bare monoclinic-phase HfO₂ (001) substrate, Cl atom (in Cl4Ta; bonded to Ta; one of 2 alike) of reacted TaCl5 (split into Cl4Ta (on Hf and O) and Cl (on Hf)), adsorbed at a surface density of 0.95 × 10¹⁴ per cm² | PBEsol ΔSCF on r2SCAN+rVV10 geometries (remark: not checked against measurements; the surface is metastable, as it has a lower form; other products may be lower) | core-level Cl 2p3/2 binding-energy shift (relative to Cl bonded to Ta in gaseous TaCl5, a mean over 5 such atoms): -1.97 eV
4H-silicon carbide, C-Sc pair (Cᵢ–Sc_Si), Si k-site, spin moment 1 μB at q = 0, 0 μB at q = -1, not the ground-state structure at q = -1 but a metastable one | HSE06 hybrid DFT (remark: such values missed their lab check) | relaxation energy (charge 0, from the geometry of charge -1): 0.57 eV | Huang Rhys factor (charge 0, from the geometry of charge -1): 9.3 | effective phonon energy (charge 0, along the 0/-1 configuration coordinate): 57 meV | relaxation energy (charge -1, from the geometry of charge 0): 0.57 eV | Huang Rhys factor (charge -1, from the geometry of charge 0): 8.8 | effective phonon energy (charge -1, along the 0/-1 configuration coordinate): 59 meV
an extra O atom in amorphous ZrB2, in one cell, at the highest saddle of the easiest endless path, with nearby atoms B 1.49, Zr 2.08, Zr 2.11, Zr 2.15 Å away, without zero-point energy | PBEsol on rescaled r2SCAN geometries (remark: not checked against measurements; a most stable site has a host atom moved to another place, and a lower one may have been missed; for H in metallic glasses such barriers are mostly above the measured ones; a learned potential made the glass) | activation energy of diffusion: 2.55 eV
S_N substitutional at a three-Ga-backed N dangling-bond site near a SiO₂/polar-face GaN interface, d = 1.1 Å into GaN, interface 2: N-polar GaN(0001̄)/SiO₂ | HISS (remark: one site in one model; shallow levels aren't counted; the defect moves or rebonds away from this site) | stable charge with the Fermi level at the VBM of GaN: 2 e | stable charge with the Fermi level at the CBM of GaN: 0.00 e
a free-standing (001) film of 6 cation layers cut from polar orthorhombic (Pca21) ZrO2, polar axis c, 1×2 cell, with 2 × (OH⁻ added on the positive face and H⁺ added on the negative face), doped with 1 Ca for Zr and 1 O vacancy per 53 Å² cell, dopants in the outermost cation layer at the polarization's negative face | r2SCAN+rVV10 (remark: not checked against measurements; includes a lasting rearrangement of the host) | mean change on doping in the bond vectors of cation layer 1 (counted from the polarization's positive face): 0.00 Å | mean change on doping in the bond vectors of cation layer 2 (counted from the polarization's positive face): 0.01 Å | mean change on doping in the bond vectors of cation layer 3 (counted from the polarization's positive face): 0.02 Å | mean change on doping in the bond vectors of cation layer 4 (counted from the polarization's positive face): 0.07 Å | mean change on doping in the bond vectors of cation layer 5 (counted from the polarization's positive face): 0.30 Å | mean change on doping in the bond vectors of cation layer 6 (counted from the polarization's positive face): 0.50 Å
amorphous form of InGaZnO₄, In atom (bonded to 6 O; 3.82 Å from the defect) at an O vacancy (charge +2; the missing O was bonded to 2 Ga and 1 Zn; nearest metals Zn at 2.1 Å, Ga at 2.4 Å, Zn at 2.9 Å, Ga at 2.9 Å and In at 3.1 Å) | LAK on r2SCAN geometries (remark: such values missed their lab check, which had only other elements; a learned potential made the glass) | quadrupole coupling C_Q of ¹¹⁵In: -154 MHz
amorphous Ga-Zn oxide (Ga:Zn = 1:2), O atom (bonded to 2 Ga and 2 Zn; 3.33 Å from the defect) at an O vacancy (charge +2; the missing O was bonded to 2 Ga and 1 Zn; nearest metals Zn at 2.8 Å, Ga at 2.9 Å, Ga at 3.0 Å, Zn at 3.0 Å and Ga at 3.3 Å) | HSE06 on r2SCAN geometries (remark: such values missed their lab check; a learned potential made the glass; includes a lasting rearrangement of the glass) | quadrupole coupling C_Q of ¹⁷O: -3.12 MHz
reactant adduct in the vapor-phase ligand-exchange step Mo(CH₂CHCH₂)₄ + Al(CH₃)₃ → Mo(CH₂CHCH₂)₃(CH₃) + Al(CH₂CHCH₂)(CH₃)₂, spin-zero state | ωB97X-D3(BJ) | entropy at 298 K and 1 bar relative to the separated reactants: -159.3 J/(mol K) | total Hirshfeld charge on the first reactant's atoms: 0.22 e
P on In's site near the interface of pseudomorphic In0.5Ga0.5As on InP(001), 6.8 Å into the InP from interface 1, at a site bonded to 4 P, Fermi level at the VBM of In0.5Ga0.5As, against black P and tetragonal In | r2SCAN meta-GGA (remark: one site in one model; not checked against measurements) | formation energy (charge +2): 2.17 eV | formation energy (charge +1): 2.40 eV | formation energy (charge 0): 2.80 eV | formation energy (charge -1): 3.77 eV
the reactant complex of the gas-phase abstraction Al(C2H5)3 + NH2 → Al(CH3CH)(C2H5)2 + NH3, doublet | ωB97M-V//ωB97X-D3(BJ) (remark: not checked against measurements) | enthalpy at 298 K relative to the separated reactants: -165.7 kJ/mol
interstitially incorporated O₂ molecule in amorphous gallium-zinc oxide (Ga:Zn molar ratio of 1:1), for EF at the CB minimum and a reservoir of O₂ gas, at the edge of a void where it settles at charge 0 as triplet O₂ with a 2.36 Å O–Zn bond, the remaining O having zero metal coordination | HSE06 hybrid DFT (remark: a learned potential made the glass; not checked against measurements, and a related check on crystals missed; without dispersion; one site in one model) | formation energy (charge 0): 0.88 eV | formation energy (charge -1): -0.20 eV | formation energy (charge -2): -1.01 eV
reaction Pt(CH3)2(cod)(g) + 45/4 O2(g) → Pt(s) + 10 CO2(g) + 13/2 H2(g) + 5/2 H2O(g), cod: 1,5-cyclooctadiene | optB88-vdW//rev-vdW-DF2 (remark: this method missed its lab check, putting depositions too far uphill) | electronic reaction energy: -44.81 eV | reaction free energy with each gas at 1 bar (200 °C): -49.55 eV | reaction free energy with each gas at 1 bar (300 °C): -50.34 eV | reaction free energy with each gas at 1 bar (400 °C): -51.16 eV